Simulation summary

[r2SCAN+rVV10] Sr2ScO3Cl (P4/nmm): volume = 16.6 Å³ per atom
[r2SCAN+rVV10] AgAu5Se3 (C2/m): volume = 22.1 Å³ per atom